First-principles data

At the hybrid DFT (HSE06) level, Nb₇W [I4/mmm, #139] shows an incompressibility of 198 GPa.
According to rVV10, C₁₄H₈Te₂ [P2₁/c, #14] has an incompressibility of 11 GPa.
According to SevenNet-l3i5 (machine-learned potential), Mn3Co4Ge [P4/mmm] (remark: doubtful: it relaxed to a cell whose proportions differ from the given one's by over 8%) has an incompressibility of 145 GPa.
At the hybrid DFT (HSE06) level, Ni2GeO4 [Fd-3m] shows an incompressibility of 207 GPa. In experiments on it, the bulk modulus is 203 GPa.